rev-vdW-DF2 predicts that an ordered monolayer of the phosphonic acid C11H25O4P (R-PO(OH)2 → RPO3H* + H*, R = 11-hydroxyundecyl, H* on a surface anion) on clean rutile TiO2(110) slab (3.49 molecules per nm², 2 per cell) (remark: this kind of calculation missed its lab check; sensitive to the slab's thickness; such tilts were far too large; protons moved, so the layer isn't quite the equation's product) has an average angle between the molecular tails and the surface normal of 52 deg.

rev-vdW-DF2 gives an ordered monolayer of the phosphonic acid C8H19O3P (R-PO(OH)2 → RPO3H* + ½ H2, R = octyl) on bare β-Mo2N-type tetragonal W2N(001) (3.64 molecules per nm², 2 per cell) (remark: this kind of calculation missed its lab check; such tilts were far too large) an average angle between the molecular tails and the surface normal of 46.5 deg.